First-principles data

| formula | symmetry | case | theory | calculated band gap E_g [eV] |
|---|---|---|---|---|
| ordered In0.5Al1.5O3 | Pm, No. 6 | - | PBEsol | 1.98 |
| Nb4P2O | P-6m2, No. 187 | P = 4 GPa | optB88-vdW | 0.00 |
| VSnSe4 | P2/m | -4.5% uniaxial strain along [010] | rVV10 | 0.00 |
| Ti3Ta3Al2C4 | P3m1 | - | LDA | 0.00 |